First-principles data

[DFT-r2SCAN] Sc₂WRu₅B₂ (space group P4/mbm): mean interband ε″ (800–2500 nm) = 23